Simulation summary

At the r²SCAN level, cubic K2SnCl6 (Fm-3m) (+2% biaxial strain in the (001) plane) shows an energy relative to the unstrained cell of 1.149 meV/atom and a mean in-plane stress, positive in tension of 0.404 GPa.

According to SevenNet-0 (machine-learned potential), tetragonal Al₂GeSe (I4̄2d, tetragonal) (-1.6% biaxial strain in the (001) plane) has an energy relative to the unstrained cell of 2.380 meV/atom and a mean in-plane stress, positive in tension of -1.002 GPa.

According to r²SCAN, tetragonal Pb₆CdS₇ (I4/mmm, tetragonal) (+1% biaxial strain in the (001) plane, other dimensions held) has an energy relative to the unstrained cell of 2.009 meV/atom and a mean in-plane stress, positive in tension of 1.312 GPa.

According to PET-OMat-S (machine-learned potential), Ni2Al3 (I4/mmm) (+2.4% uniaxial strain along [100], other dimensions held) has an energy relative to the unstrained cell of 3.389 meV/atom and a uniaxial stress, positive in tension of 3.434 GPa.

According to MACE-MPA-0 (machine-learned potential), monoclinic Ti₆C₃S₂ (C2/m, monoclinic) (-1% biaxial strain in the (100) plane) has an energy relative to the unstrained cell of 2.233 meV/atom and a mean in-plane stress, positive in tension of -2.792 GPa.

At the PBEsol level, tetragonal Ba₆SiGeO₂ (I4̄2m, tetragonal) (-3% uniaxial strain along [110]) shows an energy relative to the unstrained cell of 5.275 meV/atom and a uniaxial stress, positive in tension of -1.885 GPa.

At the PET-MAD-S 1.6 (machine-learned potential) level, Ir2Ni2Ge3Si (Pm) (+3% biaxial strain in the (010) plane) shows an energy relative to the unstrained cell of 17.88 meV/atom and a mean in-plane stress, positive in tension of 6.313 GPa.

At the MACE-MPA-0 (machine-learned potential) level, tetragonal Ag₈Ni (I4/mmm, tetragonal) (+3% biaxial strain in the (001) plane) shows an energy relative to the unstrained cell of 5.039 meV/atom and a mean in-plane stress, positive in tension of 1.329 GPa.

According to PET-OMat-S (machine-learned potential), monoclinic Ag₃Cu₅ (P2/m, monoclinic) (+3% biaxial strain in the (001) plane) has an energy relative to the unstrained cell of 4.097 meV/atom and a mean in-plane stress, positive in tension of 1.377 GPa.

At the PET-MAD-S 1.6 (machine-learned potential) level, ScZrP2 (R-3m) (-1.2% uniaxial strain along [0001]) shows an energy relative to the unstrained cell of 1.096 meV/atom and a uniaxial stress, positive in tension of -1.490 GPa.

At the PBEsol level, trigonal Hg₂Cd₆S₇Se (P3m1, trigonal) (-1% biaxial strain in the (11-20) plane) shows an energy relative to the unstrained cell of 1.220 meV/atom and a mean in-plane stress, positive in tension of -0.747 GPa.

According to PET-OMat-S (machine-learned potential), tetragonal NiAl₄ (I4/m, tetragonal) (-2.4% biaxial strain in the (001) plane) has an energy relative to the unstrained cell of 8.605 meV/atom and a mean in-plane stress, positive in tension of -4.137 GPa.

According to EAM (force field), monoclinic FeCoPd₄Ni₁₀ (C2/m, monoclinic) (+0.5% uniaxial strain along [010]) has an energy relative to the unstrained cell of 0.137 meV/atom and a uniaxial stress, positive in tension of 0.714 GPa.

According to PET-OMAD-S (machine-learned potential), güggenite (MgCu₂O₃) (+1% uniaxial strain along [100], other dimensions held) has an energy relative to the unstrained cell of 0.898 meV/atom and a uniaxial stress, positive in tension of 2.902 GPa.

According to optB88-vdW, monoclinic Pb₄Sn₂S₃Se₃ (Cm, monoclinic) (-1% biaxial strain in the (100) plane) has an energy relative to the unstrained cell of 0.950 meV/atom and a mean in-plane stress, positive in tension of -0.430 GPa.

At the r²SCAN level, trigonal Cd₂Hg₄S₃Se₃ (P3m1, trigonal) (+1.2% biaxial strain in the (0001) plane) shows an energy relative to the unstrained cell of 2.027 meV/atom and a mean in-plane stress, positive in tension of 1.039 GPa.